DFT results

- Nb4Pd5 in I4/mmm: r2SCAN-L D(E) averaged from about 0.4 eV below to about 0.4 eV above E_F 0.835 states/eV per atom
- MgYAu2 in No. 225, In atom occupying an Au lattice site (In_Au), 1 out of 16: MACE-MPA-0 (machine-learned potential) ΔE_sub 0.84 eV